Computed values

Q: What does AFQMC on cohesion (with the RPA's size correction) give for cristobalite-type BPO4?
A: The cohesive energy by AFQMC is 5.92 eV per atom and the share of the cohesive energy that comes from correlation is 33.2 %.

Q: What does AFQMC on cohesion (with the RPA's size correction) give for Rb2TeS4 (#5)?
A: The cohesive energy by AFQMC is 2.92 eV per atom and the share of the cohesive energy that comes from correlation is 52 %.

Task: estimate the AFQMC on cohesion (with the RPA's size correction) result for InGeO3 (#162).
Answer: cohesive energy by AFQMC 4.67 eV per atom and share of the cohesive energy that comes from correlation 43 %

Task: estimate the AFQMC on cohesion (with the RPA's size correction) result for AgAlTe2 (#122).
Answer: cohesive energy by AFQMC 3.26 eV per atom and share of the cohesive energy that comes from correlation 45.1 %

Task: estimate the AFQMC on cohesion (with the RPA's size correction) result for SrSi6N8 (#44).
Answer: cohesive energy by AFQMC 5.90 eV per atom and share of the cohesive energy that comes from correlation 36.8 %

Q: What does AFQMC on cohesion (with the RPA's size correction) give for Mg6SiO8 (#225)?
A: The cohesive energy by AFQMC is 5.47 eV per atom and the share of the cohesive energy that comes from correlation is 30.9 %.

Q: What does AFQMC on cohesion (with the RPA's size correction) give for InSbS4 (P2/m)?
A: The cohesive energy by AFQMC is 3.27 eV per atom and the share of the cohesive energy that comes from correlation is 58.6 %.

Task: estimate the AFQMC on cohesion (with the RPA's size correction) result for K2CuP (Cmcm).
Answer: cohesive energy by AFQMC 2.62 eV per atom and share of the cohesive energy that comes from correlation 57.3 %

Task: estimate the AFQMC on cohesion (with the RPA's size correction) result for Sr2BN2Br (#166).
Answer: cohesive energy by AFQMC 4.997 eV per atom and share of the cohesive energy that comes from correlation 32 %

Task: estimate the AFQMC on cohesion (with the RPA's size correction) result for In2Si2O7 (#12).
Answer: cohesive energy by AFQMC 5.626 eV per atom and share of the cohesive energy that comes from correlation 34 %

Task: estimate the AFQMC on cohesion (with the RPA's size correction) result for NaAlTe2 (I4/mcm).
Answer: cohesive energy by AFQMC 3.20 eV per atom and share of the cohesive energy that comes from correlation 40.6 %

Task: estimate the AFQMC on cohesion (with the RPA's size correction) result for GaSiO3 (#1).
Answer: cohesive energy by AFQMC 5.68 eV per atom and share of the cohesive energy that comes from correlation 31 %